ScTiAu4 in P4/mmm by r²SCAN → nearest neighbours (Au–Au) 2.79 Å, nearest neighbours (Ti–Au) 2.83 Å, nearest neighbours (Sc–Au) 2.86 Å
YTi in Pbcm by r²SCAN → largest spin moment within a sphere 0.90 μB, best other order less best altermagnet -25 meV per magnetic atom
KFeB4O6F3 in P21/c by r²SCAN+U → magnetic moment 0.00 μB per atom
SrSnBi in Cm by HSE06 → calculated band gap with spin-orbit coupling 0.00 eV
Ca12MgZn6 in Im-3 by r²SCAN → unscreened plasma energy of free electrons 2.23 eV, lowest plasmon 9.73 eV, plasmonic quality −ε1/ε2 at 633 nm 1.8, sunlight absorbed by an opaque piece 25 %, daylight through a 10 nm film 52 %, mean interband ε2 from 800 to 2500 nm 35
Ca2CuZn in P4/mmm by r²SCAN → interband ε2 (0.5 eV) 35, interband ε2 (0.75 eV) 16, interband ε2 (1 eV) 5.9, interband ε2 (1.25 eV) 3.6, interband ε2 (1.5 eV) 4.2, interband ε2 (2 eV) 4.6
Mo2CrGa in Ama2 by r²SCAN → formation energy -0.05 eV per atom
SrSn4Se8 in R-3m by r²SCAN+rVV10 → volume 30.5 Å³ per atom
Ta3B2As in P63/mmc by r²SCAN → field gradient Vzz (B) 0.26 ×10²¹ V/m², field gradient's asymmetry (B) 0.00, quadrupole coupling size (B) 0.253 MHz, highest NQR line (B) 0.126 MHz, field gradient Vzz (As) -1.88 ×10²¹ V/m², field gradient's asymmetry (As) 0.00
Cs2Ga3(As3O10)(AsO4)2 in C2/c by r²SCAN → mean Bader basin volume (Cs) 37.0 Å³, mean Bader basin volume (Ga) 7.6 Å³, mean Bader basin volume (As) 7.8 Å³, mean Bader basin volume (O) 16.2 Å³
Ac2FeInO6 in C2/m by r²SCAN+U → mean field temperature 45 K, Curie Weiss temperature -123 K, magnon bandwidth 8.7 meV, fastest magnon speed 5.5 km/s
SrBiF6 in R-3m by r²SCAN → Curie Weiss temperature 277 K
SrCaNiSi in R3m by r²SCAN+rVV10 → field gradient's asymmetry (Ni) 0.00, quadrupole coupling size (Ni) 13.2 MHz, highest NQR line (Ni) 6.61 MHz, field gradient Vzz (Si) 2.43 ×10²¹ V/m², field gradient's asymmetry (Si) 0.00
Co3GeSe5 in P2/m by r²SCAN → field gradient Vzz (Ge) 14.1 ×10²¹ V/m², field gradient's asymmetry (Ge) 0.33, quadrupole coupling size (Ge) 66.7 MHz, highest NQR line (Ge) 11.0 MHz
La2MoN4 in P21/c by r²SCAN → elastic constant (C44) 53.0 GPa, elastic constant (C55) 40.5 GPa, elastic constant (C66) 58.7 GPa, elastic constant (C15) -6.4 GPa, elastic constant (C25) 0.2 GPa, elastic constant (C35) 11.5 GPa
Zr6RhZn in R-3 by r²SCAN → elastic constant (C11) 157 GPa, elastic constant (C12) 59.8 GPa, elastic constant (C13) 83.3 GPa, elastic constant (C33) 180 GPa, elastic constant (C44) 25.5 GPa, elastic constant (C14) 12.1 GPa